crystal, space group, case, functional, result
NaLuSe2, R-3m, -, HSE06, calculated E_g^dir 3.973 eV
H3OBr, R3m, "sheet, 2 layers", HSE06+D3, calculated E_g^dir 5.918 eV
In8Te2Se3S3, Cm, "two-dimensional crystal, 2L", HISS, calculated E_g^dir 1.976 eV; hole conductivity effective mass (directional harmonic mean) 0.317 mₑ
(11-20)-oriented Cs3GaF6 surface, R-3, slab thickness = 13.4 Å, HSE06, calculated E_g^dir 6.968 eV